Formula & Functional & W_sep [J m⁻²] & Minimum distance across the interface d_min [Å] & Interface dipole [eV] \\
\hline
Ama2 Sr2GeSe4(100) on F-43m DyNiSb(110) & r²SCAN+rVV10 & 1.39 & 2.42 & -0.415 \\